* wurtzite GaN with Mg on 8.33% of the cation sites and Si on 8.33% of the cation sites, (0001) film at -2% biaxial strain, one quasi-random Ga40Mg4Si4N48 cell, single domain: PBEsol (remark: not checked against measurements) C11 365 GPa, C12 154 GPa, C13 101 GPa, C33 401 GPa, C44 84 GPa
* Pca2₁ Hf0.5Zr0.5O2 with 9.38% Pb on cation sites, compensated by vacancies on 4.69% of O sites, stress-free, one Zr15Hf14Pb3O61 SQS, monodomain, 1 = long axis, 3 = polarization direction with fluorite as the nonpolar reference: PBEsol (remark: not checked against measurements) C11 297 GPa, C22 281 GPa, C33 299 GPa, C23 88 GPa, C13 89 GPa, C12 106 GPa
* (Mg, Ti)-codoped w-Al0.67Sc0.33N with Mg on 8.33% and Ti on 8.33% of cation sites, zero pressure, one Al24Sc16Ti4Mg4N48 SQS, single-domain state: r2SCAN+rVV10 (remark: not checked against measurements) C11 289 GPa, C12 154 GPa, C13 136 GPa, C33 145 GPa, C44 105 GPa
* (Li, Ta)-codoped w-GaN with Li on 12.5% and Ta on 12.5% of cation sites, zero pressure, one Ga36Li6Ta6N48 SQS, single-domain state: HSE06 (remark: not checked against measurements) C11 281 GPa, C12 124 GPa, C13 87 GPa, C33 213 GPa, C44 84 GPa
* wurtzite AlN with Ca on 16.7% of the cation sites and Ti on 16.7% of the cation sites, stress-free, one quasi-random Al32Ca8Ti8N48 cell, single domain: r2SCAN+rVV10 (remark: not checked against measurements) C11 289 GPa, C12 135 GPa, C13 114 GPa, C33 243 GPa, C44 85 GPa
* polar orthorhombic (Pca21) Hf0.5Zr0.5O2 with uncompensated vacancies on 1.56% of the O sites, stress-free, one quasi-random Hf16Zr16O63 cell, single domain, axis 1 the long one and 3 along the polarization as counted from fluorite: r2SCAN+rVV10 (remark: not checked against measurements) C11 392 GPa, C22 396 GPa, C33 373 GPa, C23 126 GPa, C13 115 GPa, C12 154 GPa
* wurtzite GaN with Mg on 16.7% of the cation sites and Zr on 16.7% of the cation sites, (0001) film at -2% biaxial strain, one quasi-random Ga32Mg8Zr8N48 cell, single domain: r2SCAN+rVV10 (remark: not checked against measurements) C11 300 GPa, C12 150 GPa, C13 118 GPa, C33 290 GPa, C44 68 GPa
* Pca2₁ Hf0.5Zr0.5O2 with 18.8% Gd on cation sites, compensated by vacancies on 4.69% of O sites, stress-free, one Hf13Zr13Gd6O61 SQS, monodomain, 1 = long axis, 3 = polarization direction with fluorite as the nonpolar reference: r2SCAN+rVV10 (remark: not checked against measurements; the polar phase is strongly distorted; a more distorted form of the stress-free polar phase is lower) C11 316 GPa, C22 374 GPa, C33 360 GPa, C23 133 GPa, C13 107 GPa, C12 136 GPa